First-principles data

| Formula | Space group | System | Theory | Remark | Result |
|---|---|---|---|---|---|
| calcium indium gallium fluoride CaInGaF<sub>6</sub> | No. 149 | magnesium incorporated on the indium sublattice (Mg<sub>In</sub>), 25% Mg | DD-r²SCANH | doubtful: the result may have an error that comes from the set-up or the analysis | highest spin moment of any atom 0.180 μB |
| potassium actinium chloride KAcCl<sub>4</sub> | No. 123 | neutral hydrogen interstitial (H<sub>i</sub>), 24-atom cell | r2SCAN meta-GGA | - | net spin magnetic moment per cell 1 μB |